Within GGA-PBEsol, ordered Mg0.5Zn0.5Se (#166) (-1% equibiaxial strain in (0001)) (remark: doubtful) is found to have an orientation-averaged phonon thermal conductivity at room temperature of 1.505 W m-1 K-1, a basal-plane (⊥ c) lattice thermal conductivity at room temperature of 1.478 W m-1 K-1, a c-axis lattice thermal conductivity at room temperature of 1.559 W m-1 K-1 and an average κL at room temperature (isotopically pure) of 1.515 W m-1 K-1. Within r²SCAN, MgHgSn2P4 (#82) is found to have a theoretical Eg^dir of 0.949 eV. PdCu4As (#216) was studied in PET-OMAD-S (machine-learned potential), where its lowest optical phonon frequency at Γ (imaginary shown as negative) equals -63.72 cm^-1. Within optPBE-vdW, BaAuSi (#51) (remark: doubtful) is found to have a DOS near EF (about ±0.2 eV) of 0.402 states/eV per atom. Rb2TeBr4 (I4/mmm) was studied in HSE (remark: without LO-TO splitting), where its highest Γ-point phonon frequency equals 160 cm^-1. ZnLaNi2As2 (#164) was studied in MS0, where its ΔEf equals -0.70 eV per atom. Ra2AuInO4 (#123) (-0.75% equibiaxial strain in (110)) was studied in mTASK, where its theoretical Eg^dir equals 2.777 eV. CsHf2N3 (P-3m1) was studied in mBEEF, where its ΔEf equals -1.39 eV per atom.